Q: What does r2SCAN meta-GGA give for a substitutional Zn impurity in W (on 1 of 32 sublattice sites) (remark: doubtful)?
A: The ΔE_sub is 1.14 eV.